Within AM05, a neutral In monovacancy (V$_\text{In}$) (site 2 of 2) in In$_{2}$NiTe$_{4}$ [I-4, #82] (35 atoms per supercell) is found to have a density of states N(E) averaged over approximately E$_{F}$ ± 0.4 eV of 0.736 states/eV per atom. Within LAK, Zn$_{2}$As$_{2}$O$_{7}$ [P-1, #2] (remark: doubtful: it includes the strain energy of another functional's geometry) is found to have an enthalpy of formation of -1.6 eV per atom. ULi$_{4}$O$_{5}$ [I4/m, #87] was studied in r2SCAN, where its volume per atom equals 10 Å³/atom. Bi incorporated on the S sublattice (Bi$_\text{S}$) in InAgMg$_{2}$S$_{4}$ [I-42m, #121] (dopant: Bi, 12.5%) was studied in PBEsol+SOC (remark: doubtful), where its net spin magnetization integrated over the cell equals 0.172 μ_B and its largest local spin magnetic moment μ$_{spin}$ equals 0.043 μ_B. HfBi$_{2}$SrSO$_{5}$ [P1, #1] was studied in MACE-MPA-0 (machine-learned potential), where its Debye temperature from elastic wave velocities equals 215.1 K. Within HSEsol, the (110) surface of MnCoGa [I4mm] (6.3 Å film) is found to have a density of states N(E) averaged over approximately E$_{F}$ ± 0.2 eV of 0.191 states/eV per atom, a DOS spin polarization near E$_{F}$ of 18.53 % and a largest local spin magnetic moment μ$_{spin}$ of 3.947 μ_B. Sn$_{2}$BaF$_{5}$I [Pmma, #51] was studied in DD-r2SCANH, where its computed widest gap in the density of states around E$_{F}$ equals 4.107 eV and its computed E$_{LUMO}$ − E$_{HOMO}$ equals 4.107 eV. GaAlZn$_{2}$Ag$_{2}$Te$_{6}$ [P1, #1] was studied in DD-RSH-CAM, where its computed VBM–CBM gap equals 1.3 eV.